First-principles data

## trigonal ZnCaFr2I6 [P-3m1, #164]
DD-r2SCANH results
calculated minimum vertical band gap: 4.288 eV

## hexagonal AlB2N3 [P63mc, #186], at 4 GPa
DFT (r2SCAN) results
calculated minimum vertical band gap: 5.783 eV